Calculated properties

1. rhombohedral C60 polymer (C) (R-3m): G₀W₀@r2SCAN computed minimum direct band gap (G0W0+SOC) 1.81 eV, computed difference between the direct and fundamental band gaps (G0W0+SOC) 0.09 eV
2. titanium zinc oxide (Ti4ZnO2) (Cmcm), gap: HSE06, wavelength: 193, period: 100, width: 30, height: 150: Meep, on r2SCAN WGP ER (λ = 193 nm) 10.0 dB, 193 nm transmittance as a wire-grid polarizer 22 %
3. TeSe5 (C2): r2SCAN+rVV10 modulus of rigidity 12 GPa, tensile modulus 31 GPa
4. molybdenum boride (Mo5B3) (I4/mcm), (105) surface: r²SCAN surface energy per unit area 3.33 J/m²
5. MgNi4Al8 (I4/mmm): r²SCAN modulus of rigidity 76 GPa, tensile modulus 192 GPa
6. Hg-Pb compound HgPb7 (Fm-3m): r2SCAN, for the best-conducting or the mean polarisation lowest plasmon energy ħω_p (highest-conductivity or averaged polarization) 12.35 eV
7. V2Ru2Ge (R-3m): r²SCAN formation enthalpy -0.41 eV atom⁻¹
8. Cu2SeCl (I-42d): HSE06 formation enthalpy -0.35 eV atom⁻¹